| crystal | symmetry | case | theory | remark | result |
|---|---|---|---|---|---|
| chlorinated α-Al2O3(0001), with 5.1 terminal Cl and 5.1 bridging OH per nm² | - | etch step *AlCl + *OH + HCl(g) → *AlCl-Cl + H2O(g) (HCl turning OH into H2O), 1.37 nm² surface cell | ωB97M-V//r2SCAN+rVV10 | not checked against measurements | adsorption energy before reaction (negative if bound) -0.14 eV; reaction energy (from the separated reactants to the separated products) 1.12 eV |
| a 6-atom Cu cluster on bare β-Mo2N(001) | - | unreacted with the surface | RPBE | the same calculation in r2SCAN+rVV10 missed its lab check; the heaped form may be barely stable, or a saddle; the flat form isn't level | energy of the heaped or upright form less the flat-lying form 1.34 eV |
| amorphous InGaZnO4 (cooled at 270 K/ps) | - | In atom (bonded to 6 O; 3.56 Å from the defect) at interstitial H (charge -1; as H on metal; nearest metals Zn at 1.7 Å, In at 1.8 Å, Zn at 2.9 Å, Ga at 3.2 Å and In at 3.4 Å) | DFT-r2SCAN | not checked against measurements; a learned potential made the glass; usually not the lowest form at this charge; includes a lasting rearrangement of the glass; without the cell's charged background, about 0.2 eV higher per unit of positive charge; with the core hole its sign may differ | initial-state In 1s binding-energy shift (relative to its element's mean in the defect-free film) -0.12 eV; initial-state In 1s binding-energy shift (relative to the same atom without the defect) -0.24 eV |
| wurtzite AlN | P63mc | O–vacancy defect pair (O_{N}–V_{Al}), charge 0, spin 1, about Cs symmetry, nucleus: Al with 4 N at 1.87 to 1.89 Å, 1.87 Å from the atom with the most spin, mean of 2 alike, the lower in isotropic coupling's size of 2 such | PBEsol on HSE06 geometries | - | net spin on the atom (in its Voronoi cell) 0.001 electrons |
| vacancy-compensated Zn-doped Pca2₁ ZrO2, Zn on 9.38% of cation sites and vacancies on 4.69% of O sites | - | fully relaxed, one Zr29Zn3O61 special quasirandom structure (SQS), single-domain, x_1 along the long axis and x_3 along P, with P referenced to fluorite | r2SCAN+rVV10 | not checked against measurements | piezoelectric constant d33 -1.4 pm/V; piezoelectric constant d31 -0.5 pm/V; piezoelectric constant d32 -3.2 pm/V; piezoelectric constant d15 -1.6 pm/V; piezoelectric constant d24 9.9 pm/V; piezoelectric constant d33,f of a clamped film (along c) -2.78 pm/V |
| mono-H-terminated Si(111), one H per top-layer Si | - | etch step (*Si)SiBr3 + Br(g) → *Si• + SiBr4(g) (Br• breaking the last Si-Si back bond), 1.15 nm² surface cell | r2SCAN+rVV10 | its electronic state is in doubt | zero-point correction to the activation barrier (from the adsorbed state) -0.01 eV |
| Ru(0001) (clean surface) | - | surface Ru atom (bonded to 9 Ru, and to P of the adsorbate; 0.1 Å above the adsorbate-free surface's top heavy atom) beside intact adsorbed PH3, θ = 0.99 nm⁻² | r2SCAN ΔSCF on r2SCAN+rVV10 geometries | its lab check passed, but had no case like this; at best metastable, as a reacted form is lower | core-level Ru 3d5/2 binding energy (from the Fermi level, calibrated to one measured line) 279.72 eV; core-level Ru 3d5/2 binding-energy shift (relative to the substrate's own line) -0.28 eV; initial-state part of the Ru 3d5/2 shift (relative to the substrate's own line) -0.35 eV; final-state (screening) part of the Ru 3d5/2 shift (relative to the substrate's own line) 0.07 eV |
| interstitial O atom near the interface of a SiO2 layer on Si(110) | - | 0.7 Å into the Si from interface 1, bonded to 2 Si at charge 0 | HISS | one site in one model; shallow levels aren't counted | stable charge across the gap of Si 0.00 e |
| a-InZnO (In:Zn = 1:1) | - | O atom (neighbours Zn at 1.96 Å (which has 4 O), Zn at 2.09 Å (4 O), In at 2.20 Å (6 O), In at 2.40 Å (6 O); H at 2.23 Å; 2.23 Å from the defect) at interstitial H (charge 0; as H on metal; nearest metals Zn at 1.7 Å, Zn at 1.9 Å, Zn at 2.5 Å, Zn at 3.1 Å and Zn at 3.1 Å) | HSE06 on r2SCAN geometries | a learned potential made the glass; the structure isn't a minimum in HSE06; this form is never the stable one in HSE06 | net s spin on the atom (in its PAW sphere) 0.007 electrons; net p spin on the atom (in its PAW sphere) 0.117 electrons |
| the reaction cyclo[CH2CH2CH2CH2CH2CH2]* → cyclo[CH2CH2CH2CH2CH2CH]* + H* on Si-terminated tetragonal MoSi2(112) | - | - | r2SCAN+rVV10//rev-vdW-DF2 | the same calculation in rev-vdW-DF2 missed its lab check | activation barrier from the adsorbed reactant 1.33 eV; energy of the transition state relative to the gas-phase reactant 0.87 eV |
| (0001) surface of β-Si3N4 with OH and NH coverages of 6.0 and 6.0 nm⁻² | - | ordered monolayer of the silanetriol C12H28O3Si (O-H* + R-Si(OH)3 → O-Si(OH)2R* + H2O, R = dodecyl) | optB88-vdW on rev-vdW-DF2 geometries | this kind of calculation missed its lab check; the silanes aren't cross-linked | packing density with the lowest energy per molecule (out of 2 and 4) 2.00 molecules/nm² |
| activated complex of the bimolecular gas-phase abstraction in which In(CH3)3 and CH3 react to form In(CH2)(CH3)2 and CH4 | - | on the doublet potential energy surface | ωB97X-D3(BJ) | - | magnitude of the imaginary frequency 1758 cm-1; total Hirshfeld charge on the first reactant's atoms 0.01 e; net spin population on the first reactant's atoms 0.48 |